Simulation summary

Crystal  Method  Index of refraction along a at a wavelength of 589 nm  Refractive index n along [010] at λ = 589 nm  Refractive index nc at 589 nm
alpha-Zn2BaAs2  r²SCAN shifted to the HSE06 gap  4.21  3.91  4.39